Computed values

hybrid DFT (HSE06) run on GeNiPtSr (space group P2/m), 1 + 1 superlattice finished: density of states within about 0.4 eV of the Fermi level = 0.383 states/eV per atom